First-principles data

At the HSE06+D3(BJ) level, S substituting for I in copper iodide (CuI) (#164) (site fraction 1/18) shows a total magnetic moment per cell of 1 μB and a maximum local spin moment of 0.161 μB.

According to optB88-vdW, W substituting for Ti in half-Heusler TiPtGe (site fraction 1/8) (remark: doubtful: the moment doesn't fit the electron count, so bands are partly filled on this k-mesh) has a total magnetic moment per cell of 1.665 μB and a maximum local spin moment of 0.756 μB.